TASK predicts that CSe₂ (carbon diselenide) [P4₂/mnm, #136] (at 2 GPa) has a calculated smallest direct gap of 2.543 eV. DFT (r2SCAN) gives Hf₂OF₅ [Immm, #71] a cell volume per atom of 17 Å3/atom.